First-principles data

Formula, Case, Functional, Remark, Result
AlN(10-10) + 8.6 Cl/nm² (adsorbed on the bare surface), "removal of one surface atom as AlCl3(g), 0.93 nm² cell", rev-vdW-DF2//r2SCAN+rVV10, "not checked against measurements; a rebuilt layer, which a real surface needn't reach; an upper bound", "removal energy at the easiest site found, with any ligands taken from the surface 1.18 eV"
wurtzite GaN doped with 8.33% Sc on the cation sites, "(0001) film at +3% biaxial strain, one quasi-random Ga44Sc4N48 cell", r2SCAN+rVV10, the same calculation in HSE06 missed its lab check, calculated band-gap energy (counting any defect levels) 2.12 eV
the reaction BH3* → BH2* + H* on W(110), -, rev-vdW-DF2, -, "transition-state B–H bond length for the bond being broken 1.72 Å; transition-state imaginary-mode wavenumber with immobile slab atoms, sign dropped 533 cm⁻¹; net Bader charge of the adsorbate at the transition state -0.86 e; ZPE difference between transition state and initial state -0.09 eV"
amorphous InGaZnO₄ surface with OH at an areal density of 6.9 nm⁻², "O atom (in C6H17N2OZr; bonded to H and Zr, and to Zn of the surface; accepting an H bond from O, donating an H bond to O) of the adsorbed product of the step O-Zr(NEtMe)3* + H2O → O-Zr(NEtMe)2(OH)* + HNEtMe (earlier: Zr(NEtMe)4 binds at O-H and loses NEtMe as HNEtMe), coverage 0.86 per nm²", r2SCAN on r2SCAN+rVV10 geometries, "one small patch, and a learned potential made the glass; the surface is metastable, as it has a lower form; the product may have lower forms", "ground-state Bader charge of O -1.37 e; final-state Bader charge of O, including the core-hole charge -0.85 e; gain in QTAIM electron population of the adsorbate due to the core hole (exaggerates the charge transfer) 0.27"